DFT results

Task: estimate the rVV10 result for rhombohedral Al₂N (R3̄m) (remark: without LO-TO splitting).
Answer: ω_max(Γ) 569 cm-1